DFT results

Crystal & Symmetry & Case & Functional & Remark & Result & measured \\
\hline
5-layer stack of WS2 in AbA BcB CbC BaB AbA stacking & - & anion positions in capital letters, lowest atomic plane first & HSE06 on r2SCAN+rVV10 geometries & not checked against measurements & calculated band gap 1.66 eV & - \\
Mg-for-Zr substitution at the (010)-plane 180° ferroelectric domain wall in o-phase (Pca2_1) ZrO$_{2}$ & - & Pbca-type wall (tetragonal X$_{2}$⁻ mode changes sign, polar layers in register), net charge -2, defect at fractional position (0, 0, 0) of the nonpolar parent, wall area 54 Å² per defect & LDA on r2SCAN+rVV10 geometries & not checked against measurements; uncorrected for its images' field, which can attract the wall & binding energy to the wall (positive if they attract) 0.035 eV; size of its energy difference between the two domains 0.001 eV & - \\
the gas-phase ion-pair formation e⁻ + Ni(dmap)2 → Ni(dmap)⁻ + dmap⁺ (rearranged) + e⁻ & - & dmap: 1-dimethylamino-2-propoxo & r2SCAN-D4//ωB97X-D3(BJ) & not checked against measurements; a ground state's spin is unsure & thermochemical threshold energy at 0 K 9.15 eV & - \\
greenockite (CdS) & - & fluorine on the sulfur site, atoms exchanged with reservoirs of the pure elements & HSE06 & not checked against measurements & formation energy with Fermi level in mid gap -1.73 eV; most stable charge with Fermi level in mid gap 1 e; formation energy with Fermi level at valence band top (charge +1) -2.85 eV & - \\
freestanding (01-12)-oriented α-Al$_{2}$O$_{3}$ (corundum structure, R-3c) film 8 cation layers thick & - & 1 adsorbed NH$_{3}$ per face per 24 Å² surface unit cell, indices based on a 4.8 × 4.8 × 13.0 Å unit cell & r2SCAN+rVV10 & the same calculation in HSE06 missed its lab check; sensitive to the arrangement of H; the k-mesh can miss a band edge & ionisation energy (from the bulk band edge, mean of both faces) 4.74 eV & - \\
InGaZnO$_{4}$ (amorphous, quench rate = 270 K/ps) & - & O atom (bonded to 2 In and 2 Ga; 2.53 Å from the defect) at an O vacancy holding one H (charge -1; as H on metal; the missing O was bonded to 1 In, 1 Ga and 2 Zn; nearest metals Zn at 1.7 Å, Zn at 1.8 Å, Ga at 1.8 Å, In at 2.6 Å and Zn at 3.3 Å) & r2SCAN & such values missed their lab check; a learned potential made the glass; it may ionize in a larger cell; metals trap two of the electrons, and in HSE06 such forms are almost never as stable as charge +1 & quadrupole coupling C_Q of ¹⁷O 2.28 MHz; field-gradient asymmetry η 0.72 & - \\
Sc$_{3}$RuC$_{4}$ & C2/m & structure optimized with r2SCAN, axes chosen so that a > c > b & r2SCAN + SOC + Boltzmann transport with a constant mean free path & not checked against measurements & transverse orbital magnetoresistance Δρ/ρ (averaged over three axes, with field times mean free path at 100 T nm) 1.6 %; transverse orbital magnetoresistance Δρ/ρ (averaged over three axes, with field times mean free path at 1000 T nm) 52 %; longitudinal orbital magnetoresistance Δρ/ρ (averaged over three axes, with field times mean free path at 100 T nm) 0.67 %; longitudinal orbital magnetoresistance Δρ/ρ (averaged over three axes, with field times mean free path at 1000 T nm) 14 % & - \\
dissociative electron capture by gaseous TaHCl$_{3}$ to give TaHCl$_{2}$ + Cl⁻ & - & - & B2GP-PLYP-D3(BJ)//ωB97X-D3(BJ) & not checked against measurements & thermochemical threshold energy at 0 K 1.13 eV & - \\
C & Fd-3m & vanadium (V, which isn't a vacancy) on C's site & r2SCAN with HSE06 band edges & such peaks were too low in GaN; this method missed its lab check on levels & emission peak if radiative (hole capture at charge -1) 3.03 eV & - \\
diamond cubic Si & Fd-3m & Co on Si's site, in its lowest form at each charge & HSEsol & - & transition level above valence band (0/-1) 0.55 eV; pressure coefficient of the transition level's height above the valence band (0/-1) 6 meV/GPa; pressure coefficient of the transition level's depth below the conduction band (0/-1) -23 meV/GPa & Si (Fd-3m): defect level above the valence band = 0.39 eV (for Co, acceptor) \\
amorphous In-Ga-Zn oxide (In:Ga:Zn = 1:3:2) & - & O atom (neighbours Ga at 1.92 Å (which has 4 O), Ga at 1.93 Å (4 O), In at 2.14 Å (5 O); 2.51 Å from the defect) at an O vacancy (charge +2; the missing O was bonded to 1 In and 3 Ga; nearest metals Ga at 2.2 Å, In at 2.3 Å, Ga at 2.5 Å, Ga at 2.6 Å and Ga at 3.0 Å) & LAK ΔSCF on r2SCAN geometries & not checked against measurements; a learned potential made the glass; without the cell's charged background, about 0.2 eV higher per unit of positive charge & core-level O 1s binding-energy shift (relative to its element's mean in the defect-free film) 0.69 eV & - \\
free-standing monolayer 1H-MoS$_{2}$ at 2% biaxial tension with two S vacancies, one in each face and as close as possible, plus one adsorbed Pd atom & - & - & RPBE on r2SCAN+rVV10 geometries & the same calculation in r2SCAN+rVV10 missed its lab check & binding energy (at its deepest site, against the free atom, positive if bound) 3.19 eV; energy relative to the free atom (at the transition state for passing through) -0.32 eV; energy relative to an adatom on the pristine sheet (at its deepest site) -1.55 eV; energy relative to an adatom on the pristine sheet (at the transition state for passing through) 1.32 eV & - \\
gaseous P(SH)3⁻ & - & doublet, in loosely held pieces, anion of: tris(sulfanyl)phosphine & ωB97X-D3(BJ) & - & Hirshfeld charge on the P atom -0.18 e; Hirshfeld spin population on the P atom 0.62 & - \\
aqueous Si–N cleavage of the Si(NHSiH$_{3}$)$_{3}$-NH$_{2}$ cluster model of SiN_x with water as the reactant and H$_{3}$PO$_{4}$ as the promoter & - & 3 extra explicit H2O, [etchant] = 1 M, associative pathway & ωB97M-V/C-PCM//B3LYP-D4 & this method missed its lab check; the change with temperature is unreliable; ωB97M-V's Si-N barriers are far below those from measured etch rates & log10 of the Eyring rate per bond in s⁻¹ (80 °C, 1 mol/L of etchant) 5.4; log10 of the Eyring rate per bond in s⁻¹ (160 °C, 1 mol/L of etchant) 4.7 & - \\
β-Si$_{3}$N$_{4}$(0001) (NH$_{2}$: 6.0 nm⁻², NH: 6.0 nm⁻²) & - & etch step (*N)2SiF2 + COF2(g) → (*N)SiF3 + *N(COF) (COF2 breaking the Si-N back bond; once the site has reacted with 1 HF; the site also has a dative bond to *NH2), in-plane cell area of 1.50 nm² & RPBE//r2SCAN+rVV10 & r2SCAN+rVV10 missed its lab check on barriers & activation barrier (from the adsorbed state) 1.91 eV; transition-state energy (relative to the separated reactants) 1.90 eV; reverse barrier 0.61 eV & - \\
hydroxylated monoclinic ZrO$_{2}$(-111) surface (4.5 bridging OH/nm²) & - & C atom (bonded to 3 H and C) of intact adsorbed acetic acid, coverage 0.75 × 10¹⁴ cm⁻² & HSE06 ΔSCF on r2SCAN+rVV10 geometries & its lab check passed, but had no case like this; at best metastable, as a reacted form is lower; a bond of the surface opens & core-level C 1s binding energy (from the vacuum level of the adsorbate-free surface, calibrated to one measured line) 290.33 eV & - \\
monoclinic HfO$_{2}$ & - & tellurium on the oxygen site, O site, CN = 4 (Hf), d$_{avg}$ = 2.20 Å, M = 0 μB (q = +6), 1 μB (q = +5) & r2SCAN & it has rearranged away from the named sites; one charge is never the lowest (negative U); an unsure charge correction; the host also self-traps holes; such energies were too low in their lab check & vertical photoionization energy (hole release from charge +6) 2.88 eV & - \\
clean W(110) & - & reaction Hf(NMe2)4 → Hf(NMe2)3* + NMe2* (Hf(NMe2)4 = tetrakis(dimethylamido)hafnium) at a full inhibitor layer of ethanol (bound by EtOH → C2H5O* + ½ H2; 6.7 per nm²), supercell area of 1.48 nm² & optB88-vdW//r2SCAN+rVV10 & not checked against measurements; a higher saddle may lie on the way; the inhibitors move aside, over an unknown barrier & transition-state energy (relative to the separated reactants) 3.14 eV; activation barrier (from the adsorbed state) 4.07 eV; shift of the transition-state energy by the inhibitor (inhibited less uninhibited surface, each at its best site) 6.10 eV & - \\
regular O atom near the a-Al$_{2}$O$_{3}$/a-InGaZn$_{4}$O$_{7}$ interface & - & 1.4 Å into the amorphous InGaZn4O7 from interface 2, total charge +1, reaction: O-H → H on another O, sought towards the channel's middle & r2SCAN & one path at one site in one model; only H's modes are counted; not checked against measurements & zero-point correction to the forward barrier (with hydrogen) -0.135 eV; zero-point correction to the forward barrier (with deuterium) -0.095 eV; zero-point correction to the reverse barrier (with hydrogen) -0.131 eV; zero-point correction to the reverse barrier (with deuterium) -0.093 eV; zero-point correction to the reaction energy (with hydrogen) -0.004 eV; zero-point correction to the reaction energy (with deuterium) -0.003 eV & - \\
adlayer of acac on Ru(10-11) & - & 1.59 nm² cell, acac: acetylacetonate & r2SCAN+rVV10//rev-vdW-DF2 & not checked against measurements; a forced packing, past saturation & mean formation energy per adsorbate (4.4 per nm², against CH4(g), H2O(g) and H2(g)) 4.92 eV & - \\
gas-phase reaction Cr(C2H4)(CO)5 → Cr(CO)5 + C2H4 & - & - & CCSD(T)//PBE0-D3(BJ) & the program warned about an electronic state & bond dissociation enthalpy at 298 K 126.0 kJ/mol & - \\
electron-induced fragmentation of gas-phase ZnH into H⁺, a neutral zinc atom and 2 outgoing electrons & - & - & B2GP-PLYP-D3(BJ)//ωB97X-D3(BJ) & not checked against measurements & thermochemical threshold energy at 0 K 14.39 eV & - \\
amorphous MgSiO3 & - & reaction Si-O + H2O → Si-OH + H-O of one molecule with one Si-O bond, at one 1.61 Å bond picked as typical, with the attacked Si bonded to 4 O, and the leaving O to 1 Si and 3 Mg at angles of 82°, 99° and 113° to the bond, in the product & r2SCAN+rVV10 & a learned potential made the glass; other bonds change too; the attacked bond doesn't fully break & distance from the attacked Si to the leaving O 1.73 Å; distance from the attacked Si to the molecule's O 1.74 Å; distance from the molecule's O to the transferred H 2.38 Å; distance from the leaving O to the transferred H 0.99 Å & - \\
NbRh$_{3}$ & P6$_{3}$/mmc & after r2SCAN structural relaxation & r2SCAN + SOC & - & mean Fermi velocity 5.36 ×10⁵ m/s & - \\
one fluorine atom incorporated on the ruthenium sublattice of RuAl at 4.3 Å below the aluminum-terminated (100) face & - & off-site relaxation of F & BEEF-vdW on rescaled rev-vdW-DF2 geometries & the same calculation in rev-vdW-DF2 missed its lab check on pure metals & substitution energy (F taken from gaseous HF minus ½ H2, Ru returned to solid Ru) 2.33 eV & - \\
Cu & Fm-3m & solute Si on the (111) surface, unreconstructed, with the B step (close-packed, with a triangular microfacet), on the vicinal (332) surface with terraces 11.7 Å wide, one Si per 7.6 Å of step, with Si in place of a top-layer Cu atom at the step's foot & PBEsol & converged only to about 0.04 eV & change in the work function from the clean surface's 0.06 eV & - \\
chromium–thallium neutral-atom pair in isolation & - & most stable electronic state found, plus sign indicates excess positive charge on the Tl side & scalar-relativistic r2SCAN & - & dipole moment (2.2 Å apart) -1.33 D; dipole moment (2.4 Å apart) -0.09 D; dipole moment (2.6 Å apart) -0.27 D & - \\
Si–H bond-breaking reaction of the model silicon cluster SiH(SiH$_{3}$)$_{2}$-H with OH⁻ in water & - & 1 further explicit water, etchant at 1 mol/L, associative path & ωB97M-V/SMD//B3LYP-D4 & this method missed its lab check; the change with temperature is unreliable; with so few waters the separated reactants lie too high, so the etchant seems too reactive & Gibbs energy barrier at 80 °C (largest rise from the reactants or any minimum reached first) 48.9 kJ/mol; log10 of the Eyring rate per bond in s⁻¹ (80 °C, 1 mol/L of etchant) 5.6 & - \\
Al & Fm-3m & (110) surface, 15.5 Å slab, relaxed in the 1×1 cell, cut between atomic planes 1.41 Å apart, for the Al atom 1.30 Å below the outermost atom & r2SCAN & - & outward displacement from the bulk site 0.01 Å; lateral displacement from the bulk site 0.00 Å; Bader charge 0.12 e; shortest Al-Al distance 2.765 Å & - \\
α-quartz SiO2 & P3221 & B on Si's site next to interstitial H, in its lowest form at each charge & DD-r2SCAN & not checked against measurements & lowest principal value of the elastic dipole (positive if it expands the crystal) (charge 0) -3.5 eV; middle principal value of the elastic dipole (positive if it expands the crystal) (charge 0) -3.0 eV; highest principal value of the elastic dipole (positive if it expands the crystal) (charge 0) 2.9 eV & - \\
freestanding HfO$_{2}$ membrane with (-111) faces and 6 cation layers, derived from the monoclinic P21/c polymorph & - & bare, doped with 1 Si for Hf per 44 Å² cell, dopants in the second cation layer & r2SCAN on r2SCAN+rVV10 geometries & the same calculation in r2SCAN+rVV10 missed its lab check & segregation energy from the film's middle (negative if favorable) -0.095 eV per Si & - \\
bare Mo(110) & - & surface Mo atom (bonded to H and 10 Mo; level with the adsorbate-free surface's top heavy atom; one of 2 alike) beside reacted B2H6 (split into B2H5 (on Mo) and H (on Mo)), coverage 0.89 per nm² & r2SCAN+rVV10 & other products may be lower & bond length Mo-H 1.91 Å; shortest bond length Mo-Mo 2.64 Å; longest bond length Mo-Mo 3.14 Å & - \\